With HSE12s, we obtain for hexagonal Mo₂SnN (molybdenum tin nitride) in P6₃/mmc, hexagonal a density of states N(E) averaged over approximately E_F ± 0.2 eV of 0.565 states/eV per atom.
Calculations on hexagonal molybdenum disilicide in P6₂22, hexagonal (on the lattice of CrSi2) with PBEsol yield a density of states N(E) averaged over approximately E_F ± 0.2 eV of 0.025 states/eV per atom.
Calculations on cubic intermetallic Nb₂CrMn in Fm3̄m, cubic with r2SCAN-L yield a density of states N(E) averaged over approximately E_F ± 0.2 eV of 0.853 states/eV per atom.
With vdW-DF-cx, we obtain for tetragonal intermetallic Mn₃FeNi₂ in P4/mmm, tetragonal (+3% biaxial strain in the (110) plane) (remark: doubtful: the cells may be in different spin or electronic states, so their differences needn't come from the stated change) a density of states N(E) averaged over approximately E_F ± 0.2 eV of 0.985 states/eV per atom, a spin polarization near the Fermi level of -19.15 % and a maximum local spin moment of 3.467 μ_B.